Calculated properties

cyclo-CH2CH2CH2CH2CH adsorbed on Ir(100) | rev-vdW-DF2 (remark: this method missed its lab check) | reaction energy of formation from gaseous CH4 and gaseous H2: 3.00 eV
m-hafnium(IV) oxide, substitutional strontium impurity at the hafnium site next to a substitutional nitrogen impurity at the oxygen site, charge +2, spin 1/2, on the O site with 3 Hf at a mean 2.08 Å, about C1 symmetry, nucleus: O with 4 Hf at 2.09 to 2.28 Å, 2.43 Å from the atom with the most spin | r2SCAN on HSE06 geometries (remark: in a test radical the isotropic part was over 25% off the all-electron value) | ¹⁷O hyperfine coupling (Axx + Ayy + Azz)/3: -12.2 MHz | ¹⁷O dipolar hyperfine coupling T (A∥ = a_iso + 2T): -3.60 MHz
cadmium(II) telluride, tellurium vacancy next to a substitutional sodium impurity at the cadmium site, charge -1, atom: Te with 3 Cd at 2.80 Å and 1 Na at 3.04 Å, 3.0 Å from the defect | HSE06 ΔSCF on r2SCAN geometries (remark: such values missed their lab check, which had only other elements) | Te 3d core-level shift relative to the perfect crystal: -0.66 eV
amorphous In-Ga-Zn oxide (In:Ga:Zn = 2:1:3), O atom (bonded to 1 In and 3 Zn; 2.72 Å from the defect) at interstitial H (charge -1; as H on metal; nearest metals Zn at 1.5 Å, Zn at 1.8 Å, Zn at 1.9 Å, Zn at 2.9 Å and Zn at 3.4 Å) | HSE06 on r2SCAN geometries (remark: such values missed their lab check; a learned potential made the glass; usually not the lowest form at this charge; includes a lasting rearrangement of the glass; the sign means little, as η is near 1) | ¹⁷O C_Q: -2.11 MHz
a single Cu adatom on Au(111) under 1.5% of biaxial tension | r2SCAN+rVV10 (remark: not checked against measurements) | ΔE_hop, easy direction: 0.117 eV | Ea for exchange with a surface atom: 0.702 eV
Mg1 Se8 Zn7 (F-43m, no. 216), substitutional phosphorus impurity at the magnesium site, an ordered alloy | r2SCAN with HSE06 band edges | highest stable charge state: 3 e | lowest value of q among the stable charge states: -1 e
RuCl2(CO)3(ads) → RuCl2(CO)2(ads) + CO(ads) on the Al-terminated (100) surface of RuAl at a CH3 precoverage of 5.6 nm⁻², 1.07 nm² cell | r2SCAN+rVV10//rev-vdW-DF2 (remark: the same calculation in rev-vdW-DF2 missed its lab check on clean surfaces' barriers; the layer rearranges into a higher form than its reference, and a lower one may exist) | ETS − EIS, with the adsorbed reactant as initial state: 1.08 eV
zinc substituting for hafnium near the interface of amorphous HfO2 on amorphous InGa3Zn2O8, 2.5 Å into the amorphous HfO2 from interface 2, at a site bonded to 6 O | DFT-HSE06 (remark: one site in one model; shallow levels aren't counted; includes a wider rearrangement of the stack) | thermodynamically stable charge state with EF at the valence band maximum of amorphous InGa3Zn2O8: 3 e | q at EF = E_CBM of amorphous InGa3Zn2O8: -2 e
F-43m phase of BAs with Te-for-As substitution at 6.25% of the As positions (doping level 2.3×10²¹ cm⁻³), periodic array of neutral dopants, at the undoped r2SCAN lattice, no spin-orbit coupling | HSE06 on r2SCAN geometries (remark: not checked against measurements) | number of free electrons per dopant atom: 1 | calculated host bandgap before doping: 1.820 eV
h-BN (P63/mmc), N on B's site next to N on B's site, at the measured lattice, charge 0, atom: B with 3 N at 1.44 to 1.49 Å, 2.5 Å from the defect | r2SCAN ΔSCF (remark: such values missed their lab check, which had only other elements) | B 1s core-level shift relative to the perfect crystal: 0.31 eV | B 1s initial-state CLS vs. defect-free bulk: 0.47 eV | screening contribution to the B 1s binding-energy shift with respect to the pristine crystal: -0.16 eV
gaseous Ti(CF3)4, name: tetrakis(trifluoromethyl)titanium | binary-encounter-Bethe (BEB) theory on Hartree-Fock orbitals with an ωB97M-V threshold (remark: not checked against measurements; its ionization threshold is unsure) | total EI cross section (100 eV): 18.3 Å² | total EI cross section (200 eV): 17.5 Å² | total EI cross section (500 eV): 11.9 Å² | total EI cross section (1000 eV): 7.71 Å²
hafnium zirconate (Pc, no. 7), substitutional rhodium impurity at the hafnium site, polar orthorhombic phase, Hf and Zr in alternate (001) planes, charge +1, spin 1, about C1 symmetry, nucleus: O with 1 Rh at 1.80 Å, 1 Hf at 2.48 Å and 1 Zr at 2.51 Å, 1.8 Å from the atom with the most spin | DFT-HSE06 | site-projected net spin of p character (PAW sphere): 0.511 electrons
additional Cl atom in a-Ru70Ta30, mean over cells | DFT-r2SCAN (remark: not checked against measurements; an unconverged hop may be higher; a learned potential made the glass) | ZPE contribution to the permeation activation energy, referenced to Cl2 molecules in the gas phase: 0.02 eV
amorphous In-Zn oxide (In:Zn = 5:1), O atom (neighbours In at 2.08 Å (which has 5 O), In at 2.09 Å (5 O), Zn at 2.18 Å (5 O), In at 2.38 Å (5 O); 1.88 Å from the defect) at an O vacancy (charge +2; the missing O was bonded to 2 In and 1 Zn; nearest metals Zn at 2.3 Å, In at 2.3 Å, In at 2.5 Å, Zn at 3.0 Å and Zn at 3.1 Å) | DFT-r2SCAN (remark: not checked against measurements; a learned potential made the glass; without the cell's charged background, about 0.2 eV higher per unit of positive charge; with the core hole its sign may differ) | O 1s binding energy shift in the initial-state approximation, relative to the O mean in the pristine film: 0.68 eV | initial-state O 1s core-level shift (CLS) from the same atom's binding energy in the pristine structure: 1.08 eV
clean Ru(0001) surface, band of the Ru-O stretch of O bonded to Mo and Ru (mixed with the Mo-Cl stretch of Cl bonded to Mo; the higher in wavenumber of 2 such; one mode per cell) at the reacting site before the step MoO2Cl* → MoO2* + Cl* (earlier: MoO2Cl2 dissociates at its bond to Cl), 1.0 nm² cell | rev-vdW-DF2 | mean length of the bonds involved in the stretch: 2.074 angstrom
AlI3(ads) → AlI2(ads) + I(ads) over I-precovered (4.9 per nm²) Al/Rh-terminated RhAl(110), 1.01 nm² cell | RPBE//rev-vdW-DF2 (remark: an adsorbed state may be short-lived; the barrier may be too high, as the path starts above the reactants' lowest state; no saddle, and the path may rise further; the reactant is unbound in this method, so this means little) | energy barrier of the proposed pathway from the adsorbed reactant: 0.48 eV
amorphous ternary oxide containing indium and zinc in a mole ratio of 1 to 2, In atom (bonded to 6 O; 2.54 Å from the defect) at an O vacancy holding two H (charge +2; as one H on metal and a hydroxyl; the missing O was bonded to 2 In and 2 Zn; nearest metals Zn at 1.9 Å, In at 2.4 Å, Zn at 2.7 Å, In at 2.7 Å and Zn at 3.1 Å) | DFT-r2SCAN (remark: such values missed their lab check, which had only other elements; a learned potential made the glass) | nuclear quadrupole interaction constant C_Q(¹¹⁵In): -142 MHz | asymmetry parameter η of the electric field gradient tensor: 0.58
polar orthorhombic (Pca21) HfO2 with Ca on 6.25% of the cation sites and compensating vacancies on 3.12% of the O sites, clamped to the polar phase's (001) plane at -2% biaxial strain, in its own lowest orientation, one quasi-random Hf30Ca2O62 cell | r2SCAN+rVV10 (remark: not checked against measurements) | energy relative to the polar orthorhombic Pca2_1 film: -25.2 meV per formula unit
SiH3Cl adsorbed on Si-terminated CoSi2(111) precovered with 3.4 acac per nm², 1.49 nm² cell, acac: acetylacetonate | rev-vdW-DF2 (remark: this method missed its lab check on clean surfaces; the layer has a lower arrangement that the search missed) | E_ads (negative if bound): -0.23 eV
titanium disilicide (Cmcm, no. 63), Mn dissolved, rich limits set by the pure elements or spontaneous vacancies, ignoring other compounds | RPBE on r2SCAN geometries (remark: not checked against measurements) | equilibrium activation energy for diffusion by the interstitial mechanism, relative to its most stable site (Ti-rich limit): 4.39 eV | equilibrium activation energy for diffusion by the interstitial mechanism, relative to its most stable site (Si-rich limit): 3.84 eV
the transition state for diffusion of B into the N-terminated ε-TaN(10-11) surface, 1.2 B atoms/nm², between its most stable site up to 2.15 Å deep and that 2.15 to 4.3 Å deep | rev-vdW-DF2 (remark: the saddle leads to a state with a displaced host atom) | Δz of B from the topmost clean-surface atoms (positive outward): -3.51 angstrom | B–N nearest-neighbour distance: 1.56 angstrom | B–Ta nearest-neighbour distance: 2.04 angstrom | atoms-in-molecules (AIM) charge of boron: -0.21 e
Mo3Si (Pm-3n), interstitial Rh | DFT-r2SCAN (remark: not checked against measurements) | E_sol(Rh) vs. bulk Rh: 5.98 eV
heavily doped CdTe (F-43m) with 6.25% substitution of Te by Sb ([Sb] = 9.0×10²⁰ cm⁻³), periodic array of neutral dopants, at the undoped r2SCAN+rVV10 lattice, no spin-orbit coupling | HSE06 on r2SCAN geometries (remark: not checked against measurements) | valence band edge shift due to doping (lowest split component): -0.461 eV | lowest-sublevel spectral weight of the split valence band edge Ev: 14 % | change in energy with doping of the next-to-lowest level arising from valence band edge splitting: 0.237 eV | share of the valence-band-edge spectral weight in the second-lowest split level: 84 %
O vacancy with added H and OH near the interface of SiO2 on the polar faces of 4H-SiC, 0.9 Å into the amorphous SiO2 from interface 1, the Si face, (0001), of 4H-SiC against SiO2 | DFT-r2SCAN (remark: one site in one model; one charge is only metastable; a lower structure may be missing; the same calculation in HSE06 missed its lab check) | E(0/-1) − EV in terms of the 4H-SiC valence band edge: 3.15 eV | E(0/-2) − EV in terms of the 4H-SiC valence band edge: 3.15 eV | E(-1/-2) − EV in terms of the 4H-SiC valence band edge: 3.14 eV
indium monophosphide, substitutional gold impurity at the indium site, charge +1, spin 3/2, about Td symmetry, nucleus: P with 4 In at 2.56 Å, 10.54 Å from the atom with the most spin, mean of 12 alike | r2SCAN on HSE06 geometries (remark: the ground state is unsure) | net unpaired spin inside the atomic Voronoi polyhedron: 0.012 electrons
4H-carborundum, fluorine interstitial next to a substitutional aluminum impurity at the silicon site, on the hexagonal site of Si, net spin 1 μB at charge -1 and 0 μB at charge -2 | DD-r2SCAN (remark: one charge is never the lowest (negative U); the pair isn't bound at some charges) | (-1/-2) double acceptor level above the valence band: 1.28 eV | (-1/-2) double acceptor level below the conduction band: 2.23 eV
gaseous GeCl2(NCMe), name: (acetonitrile)dichlorogermanium | binary-encounter-Bethe (BEB) theory on G0W0 levels//ωB97X-D3(BJ) (remark: this method missed its lab check) | σ_max (total electron-impact ionization): 17.7 Å²
polar orthorhombic (Pca21) HfO2 with Gd on 6.25% of the cation sites and compensating vacancies on 1.56% of the O sites, clamped to the polar phase's (001) plane at +3% biaxial strain, in its own lowest orientation, one quasi-random Hf30Gd2O63 cell | DFT-PBEsol (remark: not checked against measurements) | shortest axis of the pseudocubic unit cell: 4.950 angstrom | intermediate pseudocubic lattice constant: 5.187 angstrom | long-axis lattice parameter of the pseudocubic cell: 5.404 angstrom
CH2C(CH)CH2* dissociation into CH2CCH* and CH2* on the Hf/N-terminated HfN(100) surface | rev-vdW-DF2 (remark: not checked against measurements) | reaction energy at infinite separation of the adsorbed species: 0.79 eV
MgF2 (bulk) (P42/mnm), etch reaction MgF2(s) + CH3COOH(g) → MgF(CH3COO)(g) + HF(g) | r2SCAN+rVV10 | energy of the overall reaction per atom removed: 3.89 eV
gallium mononitride, gallium interstitial next to a substitutional phosphorus impurity at the nitrogen site, in its lowest form at each charge | DFT-r2SCAN (remark: not checked against measurements) | lowest principal value of the elastic dipole tensor for q = +3, EF = E_VBM (positive = expansive): 30.4 eV | intermediate principal value of the force dipole tensor (elastic dipole, positive for dilation of the crystal) in the +3 charge state, EF at the valence band top: 38.5 eV | elastic dipole tensor, max. principal value (q = +3, EF at VBM, > 0 for expansion): 39.7 eV
clean (110) surface of In0.5Ga0.5As, O atom (bonded to Ru, and to Ga and In of the surface) of intact adsorbed RuO4, coverage 0.69 per nm² | HSE06 ΔSCF on r2SCAN+rVV10 geometries (remark: not checked against measurements; the alloy is an ordered stand-in; a bond of the surface opens; less sure, as electrons probably drifted into a level that the hole pulls down) | chemical shift ΔEb of the oxygen 1s binding energy relative to oxygen bonded to ruthenium in RuO4 vapour: -4.20 eV